PBEsol + Boltzmann transport with a constant mean free path run on hexagonal YMg₂Cu₉ (space group P6₃/mmc), r2SCAN structure (remark: the same calculation in r2SCAN missed its lab check; so anisotropic that a polycrystal's value can lie far from the mean) finished: ordinary Hall coefficient for B ∥ a and ωcτ ≪ 1 at 295 K (RH < 0 for electrons) = 2.21 ×10⁻¹⁰ m³/C, ordinary weak-field Hall coefficient at 295 K with the field along the c axis (negative for electron-like carriers) = -1.91 ×10⁻¹⁰ m³/C, orientationally averaged weak-field ordinary Hall coefficient at 295 K = 0.840 ×10⁻¹⁰ m³/C